We ran DFT (r2SCAN) on CaSeO3 (R-3) and found that its ΔH_f is -2.02 eV atom⁻¹.

We ran DFT (r2SCAN) on Hf6NiSb2 (P-62m, No. 189) and found that its ΔH_f is -0.55 eV atom⁻¹.

We ran r2SCAN+rVV10 on Ba4Ag4Si2Te9 (Pbam, No. 55) and found that its ΔH_f is -1.00 eV atom⁻¹.

We ran DFT (r2SCAN) on CaSiO3 (P21/c) and found that its ΔH_f is -3.25 eV atom⁻¹. In experiments on CaSiO3 (β (wollastonite), P-1), the formation enthalpy is -378.6 kcal/mol, or -3.284 eV/atom (298 K).

We ran r2SCAN+rVV10 on LaTaO4 (Pbcm, No. 57) and found that its ΔH_f is -3.55 eV atom⁻¹.

When SrCaLaBiO6 (P21) is calculated with r2SCAN+rVV10, the ΔH_f is -2.71 eV atom⁻¹.

When LaAsO4 (I41/a) is calculated with r2SCAN+rVV10, the ΔH_f is -2.66 eV atom⁻¹. Experiment gives LaAsO4 (P21/c) a formation enthalpy of -1556.9 kJ/mol (298 K).

We ran DFT (r2SCAN) on Pd14GaSi (P4/mmm) and found that its ΔH_f is -0.23 eV atom⁻¹.